PET-OMAD-S+D3(BJ) (machine-learned potential) run on Mo3Se5Te (space group Cm) finished: isotropic shear modulus μ (Hill approximation) = 43.04 GPa, Young's modulus (Voigt–Reuss–Hill average) = 107.9 GPa, Hill-averaged Poisson ratio = 0.254
PET-OMAD-S (machine-learned potential) run on InGaS3 (space group R3c) finished: isotropic shear modulus μ (Hill approximation) = 25.77 GPa, Young's modulus (Voigt–Reuss–Hill average) = 69.77 GPa, elastic tensor component C11 = 137.5 GPa, elastic tensor component C12 = 68.71 GPa, elastic tensor component C13 = 46.89 GPa, elastic tensor component C33 = 120.7 GPa